Computed values

Calculations on monoclinic La$_2$ZnSn$_2$ (C2/m) with DFT-r2SCAN yield a colour CIELAB (L*) of 77, a colour CIELAB (a*) of -2, a colour CIELAB (b*) of 2 and a colour CIELAB (C*) of 3.